{"compound": "InZnZrHf", "space_group": "I4/mmm", "method": "rev-vdW-DF2", "density of electronic states g(E) within roughly 0.4 eV on either side of the Fermi level [states/eV per atom]": 0.802, "mixing energy relative to Zr2ZnIn and Hf2ZnIn in the P4/mmm structure [meV per atom]": -4.152}
{"compound": "HfSnTe4", "space_group": "P-1", "method": "BEEF-vdW", "density of electronic states g(E) within roughly 0.4 eV on either side of the Fermi level [states/eV per atom]": 0.461}